Calculated properties

* TlY2Cu3O6 (space group C2/m), temperature: 300, grain: 50: Boltzmann equation in the hybrid HSE06 average κL at 300 K (HSE06, BTE) 11.06 W m-1 K-1, min. principal κL (300 K, BTE, HSE06) 8.13 W m-1 K-1, ratio of maximum to minimum directional lattice thermal conductivity at 300 K from the Boltzmann transport equation with HSE06 2.00, mode-averaged relative phonon linewidth ⟨Γ/ω⟩ (HSE06 + BTE, 300 K) 2.50 %, fractional contribution of the wave-like channel to κph at T = 300 K (BTE, HSE06 force constants) 2.00 %, average lattice thermal conductivity at 300 K for a grain size of 50 nm (HSE06) 4.2 W m-1 K-1
* Ag2MgSnTe4 (space group I-42m), temperature: 300: Boltzmann equation in r2SCAN lattice thermal conductivity (κxx + κyy + κzz)/3 at 300 K (r2SCAN, BTE) 1.24 W m-1 K-1, lattice thermal conductivity along the least conductive direction at 300 K (BTE, r2SCAN) 1.04 W m-1 K-1, ratio of maximum to minimum directional lattice thermal conductivity at 300 K from the Boltzmann transport equation with the r2SCAN functional 1.29, r2SCAN average phonon linewidth-to-frequency ratio at 300 K 4.5 %, relative coherence contribution to the lattice thermal conductivity at 300 K (BTE, r2SCAN) 6.94 %
* MgCo6GaGe5 (space group P-6m2): r2SCAN magnetic moment per atom 0.00 μ_B/atom
* LuCuO2 (space group R-3m): r2SCAN+U bulk modulus K 134 GPa